First-principles data

According to DFT (r2SCAN), monoclinic AuGa2Mg2 (C2/m) has a CIELAB lightness L* of 85, an a* value of -1, a yellowness (b*) of -2 and a C*ab of 2.
According to DFT (r2SCAN), hexagonal AlCaGa (P-6m2) has a CIELAB lightness L* of 83, an a* value of -2, a yellowness (b*) of 20 and a C*ab of 20.
At the r2SCAN+rVV10 level, monoclinic NbPd2Se3 (P21/m) shows a CIELAB lightness L* of 70, an a* value of -2, a yellowness (b*) of 0.00 and a C*ab of 3.
According to DFT (r2SCAN), cubic GdMg3 (Fm-3m) has a CIELAB lightness L* of 82, an a* value of -2, a yellowness (b*) of 7 and a C*ab of 7.
At the DFT (r2SCAN) level, orthorhombic CuGeNb (Pnma) shows a CIELAB lightness L* of 77, an a* value of 0.00, a yellowness (b*) of 2 and a C*ab of 2.
At the DFT (r2SCAN) level, cubic AlHfMn4 (F-43m) shows a CIELAB lightness L* of 83, an a* value of 1, a yellowness (b*) of 7 and a C*ab of 7.
According to DFT (r2SCAN), hexagonal BaMg3Rh2 (P6/mmm) has a CIELAB lightness L* of 73, an a* value of -2, a yellowness (b*) of -4 and a C*ab of 5.
At the DFT (r2SCAN) level, tetragonal La2Ni4PdSi3 (P-4m2) shows a CIELAB lightness L* of 77, an a* value of 3, a yellowness (b*) of 7 and a C*ab of 7.